First-principles data

* wurtzite CdS, at 4.5 gigapascals: DFT-PBEsol Debye temperature from elastic constants 188.9 K; vs experimental value: CdS (P63mc) at ambient pressure: Debye temperature = 216 K (calorimetric, low-temperature limit, T = 0; Mn impurity present)